With rev-vdW-DF2, we obtain for SiCl₄ adsorbed on the Si-terminated NbSi₂(10-12) surface pre-covered by 9.1 Cl nm⁻² (1.53 nm² cell) (remark: the surface itself rearranges; the layer rearranges into a lower form than its reference; the layer has a lower arrangement that the search missed; the search may have missed a lower arrangement of the layer; may include a further rebuilding of the surface) a maximum Cl–Si bond distance in the adsorbate of 2.04 angstrom.
With rev-vdW-DF2, we obtain for SiCl₄ adsorbed on Ni-terminated δ-Ni₂Si(100) (axes b < a < c) precovered with 13.4 Si per nm² (1.05 nm² cell) a maximum Cl–Si bond distance in the adsorbate of 2.04 angstrom.